Calculated properties

overlayer of atomic nitrogen on the Sc/Si-terminated (010) surface of ScSi (lattice parameters c < a < b), cell cross-section 1.16 nm^2; RPBE//rev-vdW-DF2 (remark: not checked against measurements; the surface itself rearranges; at best metastable in rev-vdW-DF2; lies above a mixture of thinner and denser layers in rev-vdW-DF2); E<sub>f</sub> per adsorbate at 10.3 nm⁻² (average, referenced to N<sub>2</sub>(g)) -0.72 eV
wurtzite ZnO(10-10) (initially clean) at a coverage of 3.0 HF/nm², removal of one surface atom as H2O(g), 1.34 nm^2 surface supercell; RPBE//r²SCAN+rVV10 (remark: not checked against measurements; an upper bound); removal energy at the easiest site found, with any ligands taken from the surface 1.21 eV
gas-phase reaction LaCp2Cl → LaCp2 + Cl; a collision-limit estimate on r²SCAN-D4//PBE0-D3(BJ) (remark: not checked against measurements); upper bound on log10(k∞/s⁻¹) at 200 °C -42.0; upper bound on log10(k∞/s⁻¹) at 300 °C -32.0; upper bound on log10(k∞/s⁻¹) at 400 °C -24.9
alpha-AlF3 (R-3c), N on F's site; r2SCAN (remark: the spin is unsure; this charge state isn't settled); N site-projected magnetic moment inside the PAW augmentation sphere, defect charge +3 0.63 μB; N site-projected magnetic moment inside the PAW augmentation sphere, defect charge +1 1.86 μB; N site-projected magnetic moment inside the PAW augmentation sphere, defect charge 0 1.25 μB; N site-projected magnetic moment inside the PAW augmentation sphere, defect charge -1 0.58 μB
amorphous Ga-Zn oxide (Ga:Zn = 2:1), O atom (of a hydroxyl; neighbours Ga at 1.98 Å (which has 4 O), Zn at 2.04 Å (4 O), Zn at 2.05 Å (4 O); H at 0.974 Å; 0.97 Å from the defect) at an O vacancy holding two H (charge +2; as one H on metal and a hydroxyl; the missing O was bonded to 3 Ga; nearest metals Ga at 1.6 Å, Ga at 2.0 Å, Ga at 2.3 Å, Zn at 3.1 Å and Ga at 3.2 Å); HSE06 ΔSCF on r²SCAN geometries (remark: a learned potential made the glass; without the cell's charged background, about 0.2 eV higher per unit of positive charge); ΔE<sub>B</sub>(O 1s) with respect to the pristine-film O average 2.05 eV
a-SiO<sub>2</sub> surface at a coverage of 4.1 F nm⁻², etch step (*O)SiF3 + HF(g) + NH3(g) → *OH + NH3(g) + SiF4(g) (HF breaking the last Si-O back bond, with NH3 as the proton's relay; once the site has reacted with 1 HF), reaction site: Si, initial bonds to F: 1.56, 1.57 and 1.57 Å, to O: 1.61 Å, bond broken: 1.61 Å, cell area: 1.45 nm²; r²SCAN+rVV10 (remark: this method missed its lab check on barriers; a barrierless path may exist; a higher saddle may lie on the way; a lower adsorbed state, with the proton already passed, may exist; one patch of a glass that a learned potential made; one site of one small amorphous model; the saddle covers only a later part of the step; the surface is metastable, as it has a lower form); E<sub>act</sub> (adsorbed reactants → TS) 0.17 eV; effective barrier (largest energy rise from an earlier to a later state along the pathway, including desorption) 1.24 eV
bare (110) face of tungsten, reaction MoCl5 → MoCl4* + Cl* at a full inhibitor layer of butanethiol (bound by BuSH → C4H9* + S* + ½ H2; 2.7 per nm²), simulation cell cross-section 1.48 nm²; optB88-vdW//r²SCAN+rVV10 (remark: not checked against measurements; its electronic state is in doubt; the inhibitors move aside, over an unknown barrier); energy of the transition state with respect to the separated reactants -4.24 eV; surface reaction barrier starting from the adsorbed state 0.18 eV; shift of the transition-state energy by the inhibitor, inhibited less uninhibited surface, each at its best site 1.75 eV
N<sub>2</sub>* on tetragonal MoSi<sub>2</sub>(110) (Mo/Si termination); detailed balance with unit sticking on r²SCAN+rVV10//rev-vdW-DF2 (remark: the same calculation in rev-vdW-DF2 missed its lab check on binding energies); log10 of the desorption rate constant in s⁻¹ at 200 °C 5.1; log10 of the desorption rate constant in s⁻¹ at 300 °C 6.9; log10 of the desorption rate constant in s⁻¹ at 400 °C 8.1
Ga<sub>2</sub>SrH<sub>2</sub> (P-3m1, no. 164), structure optimized with r2SCAN; r2SCAN (remark: its Fermi surface is small, so slight doping could change this greatly); (ρ₀λ)_a, constant mean free path 167 ×10⁻¹⁶ Ω m²; c-axis ρ₀λ figure of merit in the constant-mean-free-path approximation 209 ×10⁻¹⁶ Ω m²; constant-mean-free-path ρλ (harmonic mean over the three principal axes) 179 ×10⁻¹⁶ Ω m²
aluminum nitride (AlN) (P6<sub>3</sub>mc, no. 186), recoiling N atom, B4 (wurtzite) structure, knock-on atom with 4 bonds to Al, 192-atom box at 0 K, knock-on direction [0.19 0.81 -1 0.17], 14° from aiming at a first neighbour, Al atom at forward distance 1.8 Å and lateral offset 0.4 Å, one simulation with 61.6 eV initial kinetic energy; HSE06 on r²SCAN geometries (remark: not checked against measurements); stored energy of the relaxed damage 9.34 eV
a-InGaZnO<sub>4</sub> (cooling rate 3 K/ps), Ga atom (bonded to 5 O at 1.90 to 1.99 Å), quenched sample no. 8, free of defects; r²SCAN with semicore states (remark: such values missed their lab check; a learned potential made the glass); C_Q(⁷¹Ga) -13.2 MHz
isolated Rb⁰–In⁰ atom pair, most stable electronic state found; scalar-relativistic r²SCAN; energy gap between the two lowest electronic configurations found at 0.7 Å 0.70 eV; energy gap between the two lowest electronic configurations found at 2 Å 0.97 eV; energy gap between the two lowest electronic configurations found at 2.2 Å 0.92 eV; energy gap between the two lowest electronic configurations found at 2.4 Å 0.67 eV; energy gap between the two lowest electronic configurations found at 2.6 Å 0.39 eV; energy gap between the two lowest electronic configurations found at 2.8 Å 0.13 eV
amorphous ternary oxide containing indium and zinc in a mole ratio of 2 to 1, O atom (bonded to 3 In and 1 Zn; 3.40 Å from the defect) at an O vacancy (charge +2; the missing O was bonded to 4 In; nearest metals In at 2.0 Å, In at 2.1 Å, In at 2.3 Å, In at 2.6 Å and In at 3.4 Å); LAK on r²SCAN geometries (remark: such values missed their lab check; a learned potential made the glass); ¹⁷O quadrupole coupling C_Q (eQV_zz/h) 3.13 MHz
gaseous [BH2(NEt2)]2; PBE0-D3(BJ); molecular dipole moment 0.03 D; orbital energy of the HOMO -7.34 eV; calculated HOMO–LUMO gap 7.17 eV; zero-point energy (ZPE) 867.0 kJ/mol; standard entropy S° at 298 K 480 J/(mol K); harmonic wavenumber of the strongest infrared band 2533 cm^-1
gas-phase ligand exchange Rh(Me-amd)(CO)2 + AlH3 → RhH(CO)2 + AlH2(Me-amd), Me-amd: N,N'-dimethylacetamidinate; collision theory for hard spheres 5 Å across (remark: not checked against measurements; no saddle was found, and the real rate may be far lower; one step's saddle wasn't found in DFT; the pair may be trapped as a complex); log10 of an upper limit on the rate constant (cm³ molecule⁻¹ s⁻¹) at 100 °C in the high-pressure limit -9.4; log10 of an upper limit on the rate constant (cm³ molecule⁻¹ s⁻¹) at 200 °C in the high-pressure limit -9.3; log10 of an upper limit on the rate constant (cm³ molecule⁻¹ s⁻¹) at 300 °C in the high-pressure limit -9.3; log10 of an upper limit on the rate constant (cm³ molecule⁻¹ s⁻¹) at 400 °C in the high-pressure limit -9.2
amorphous In-Ga-Zn oxide (In:Ga:Zn = 3:1:1), O atom (bonded to 3 In and 1 Zn; 3.36 Å from the defect) at an O vacancy (charge +2; the missing O was bonded to 2 In and 2 Zn; nearest metals In at 2.0 Å, Zn at 2.3 Å, Zn at 2.3 Å, In at 3.0 Å and Zn at 3.4 Å); HSE06 on r²SCAN geometries (remark: such values missed their lab check; a learned potential made the glass; includes a lasting rearrangement of the glass); ¹⁷O quadrupole coupling C_Q (eQV_zz/h) -2.59 MHz